Computed values

| crystal | symmetry | system | theory | remark | result |
|---|---|---|---|---|---|
| Ta8PdPt | P-1 | - | rVV10 | - | computed Eg 0.0 eV |
| GaScY | - | film with its surfaces parallel to the (100) planes, thickness: approx. 8 Å, indexing: ordered cell, substitution: Al for outermost Ga | DFT-PBEsol | - | mean nearest-neighbour (NN) spacing 2.860 Å; z_max − z_min of the atomic positions 7.032 Å; substituent–host nearest-neighbor distance in the film 2.740 Å |
| ZnAgPd3 (001) | C2/m, no. 12 | 14.1 Å thick layer | r2SCAN+SOC | doubtful: it includes the strain energy of another functional's geometry | surface energy 1.5 J/m2 |
| Co5Fe3 | P3m1, no. 156 | - | TASK | - | DOS near EF (about ±0.4 eV) 0.882 states/eV per atom; spin polarization near EF -74.02 %; max. atomic spin moment ms 2.886 μB |
| beta-zirconium monosilicide | - | bismuth atom occupying a silicon lattice site, substituted fraction x = 1/12 | r2SCAN+rVV10 | - | DOS near EF (about ±0.4 eV) 0.384 states/eV per atom |
| PbCs2Cl2Br2 (100) | I4/mmm, no. 139 | 8.4 Å thick layer | r2SCAN+SOC | - | computed Eg 2.5 eV |
| Ga4Co2Zr3 | P-6, no. 174 | manganese atom occupying a cobalt lattice site (next to 3 Ga and 6 Zr), substituted fraction x = 1/6 | DFT (r2SCAN) | - | DOS near EF (about ±0.4 eV) 0.426 states/eV per atom |
| Sr2Ni3 | P-3m1 | (10-10) surface, 10.5 Å film | DFT (r2SCAN) | doubtful: the cells may be in different spin or electronic states, so their differences needn't come from the stated change | surface energy 1.2 J/m2 |
| PbLiRbCl6 | P312, no. 149 | - | DFT (r2SCAN) | - | mean atomic volume 31 A^3/atom |
| TaNaN2 | I-42d, no. 122 | neutral nitrogen vacancy, 32-atom host supercell | DFT-PBEsol | - | net magnetic moment of the simulation cell (spin only) 1 μB; max. atomic spin moment ms 0.078 μB |
| SrTaNO2 | I4cm | neutral O vacancy, 40-atom cell, from the pure elements | DFT (r2SCAN) | - | energy of formation 6.6 eV |
| SnSrBaGeN4 | I-4, no. 82 | - | DFT-PBEsol | - | C33 90.70 GPa; C44 49.91 GPa; ω_max(Γ) of the simulation cell 704.6 cm^-1; mixing energy relative to BaSrSn2N4 and BaSrGe2N4 in the I-4 structure 16.25 meV per atom; Poisson's ratio (Voigt–Reuss–Hill average) 0.322; longitudinal wave speed cL in a polycrystal 4.992 km s⁻¹ |
| Pd3Mg9Sr | P-1, no. 2 | neutral palladium vacancy (next to 10 Mg), 26-atom host supercell | DFT (r2SCAN) | - | DOS near EF (about ±0.4 eV) 0.430 states/eV per atom |
| In3Hf5 | P4/mmm, no. 123 | - | MACE-MPA-0 (machine-learned potential) | - | E_f -0.2 eV per atom |
| Ba2Se3 (010) | P-1, no. 2 | 4.9 Å thick layer | TASK | - | E_vac − E_VBM 4.1 eV |
| Cs2HOCl | - | film with its surfaces parallel to the (010) planes, thickness: approx. 9 Å, indexing: ordered cell, substitution: K for outermost Cs | HISS | - | computed direct band gap 5.424 eV |
| CuNiV2 | P4/mmm, no. 123 | neutral copper-on-nickel antisite, 36-atom host supercell | DFT (r2SCAN) | - | average outward relaxation of the first-neighbor shell around the defect 0.019 Å; largest displacement of a host atom 0.030 Å |
| IrRuSc2 | - | film with its surfaces parallel to the (110) planes, t ≈ 9 Å, outermost Ir atoms replaced with Ag | BEEF-vdW | - | E_vac − EF 4.3 eV |
| Pd2Pt5Fe5 | - | film with its surfaces parallel to the (100) planes, thickness t ≈ 12 Å (ordered-cell indices) | DFT (r2SCAN) | - | DOS near EF (about ±0.2 eV) 0.655 states/eV per atom; spin polarization near EF -42.83 %; max. atomic spin moment ms 3.426 μB |
| Sn5Pt5Nb4 | I-4, no. 82 | neutral niobium-on-tin antisite (4-fold site), 28-atom host supercell | DFT (r2SCAN) | - | average outward relaxation of the first-neighbor shell around the defect -0.109 Å; largest displacement of a host atom 0.157 Å |
| InNb3 (110) | P4/mmm, no. 123 | 12.0 Å thick layer | DFT (r2SCAN) | - | surface energy 1.9 J/m2 |
| Zn5MgS5Te | P3m1, no. 156 | - | AM05 | - | computed largest spacing between adjacent energy levels near the Fermi level 0.313 eV; computed E_LUMO − E_HOMO 0.313 eV |
| MnCrSe4 | P2/m, no. 10 | nanosheet, number of layers: 2 | DFT (r2SCAN) | - | DOS near EF (about ±0.2 eV) 0.333 states/eV per atom; spin polarization near EF 54.59 %; max. atomic spin moment ms 3.315 μB |
| Ta4Ti4C7N | I-42m, no. 121 | middle pair | PET-OMat-S (machine-learned potential) | - | pair interaction energy (negative = attractive) 0.019 eV |